Formula  Symmetry  System  Method  Average Poisson strain [%]
trigonal InGa2ScN4 (indium gallium scandium nitride)  P3m1, No. 156  +0.5% uniaxial strain along [0001]  DFT (PBEsol)  -0.135
RuIn3  P42/mnm  +3% uniaxial strain along [001]  DFT (r2SCAN)  -0.853
trigonal ZnSiN2  P3m1, No. 156  -1% uniaxial strain along [0001]  DFT (PBE)  0.200
Nb2Mo2SSe7  P3m1  -0.8% uniaxial strain along [1-100]  PBE+D3(BJ)  0.170
tetragonal Ti2Nb2Co5Ni intermetallic  P4/mmm, No. 123  -0.75% uniaxial strain along [110]  DFT (PBE)  0.248
Cd8S3Te5  P3m1  -1% uniaxial strain along [0001]  DFT (PBEsol)  0.325
hexagonal Mo5Si3  -  -3% uniaxial strain along [0001]  DFT (r2SCAN)  0.829
rhombohedral Zr3Si3N8  R3, No. 146  +0.8% uniaxial strain along [0001]  DFT (PBE)  -0.235
tetragonal Ta3Si (tantalum silicide)  P4_2/n, No. 86  +1.6% uniaxial strain along [001]  DFT (r2SCAN)  -0.465
delta-MoN  P6_3mc, No. 186  +1% uniaxial strain along [0001]  DFT (PBE)  -0.301
hexagonal LaNiSnH2 (lanthanum nickel tin hydride)  P6_3/mmc, No. 194  +1.5% uniaxial strain along [0001]  DFT (PBE)  -0.313
tetragonal Cu2InGaSe4 (copper indium gallium selenide)  I-4, No. 82  +4.5% uniaxial strain along [001]  DFT (PBEsol)  -1.704
trigonal Zn4Hg4S7Se  P3m1, No. 156  -3% uniaxial strain along [0001]  DFT (PBE)  0.973
hexagonal Mg5Co9P7 (magnesium cobalt phosphide)  P-6, No. 174  -2% uniaxial strain along [0001]  DFT (PBEsol)  0.652
hexagonal WO3  P6/mmm  +0.8% uniaxial strain along [0001]  DFT (PBEsol)  -0.052
rhombohedral In3GaAs4 (indium gallium arsenide)  R3m, No. 160  +2.4% uniaxial strain along [0001]  DFT (PBE)  -0.497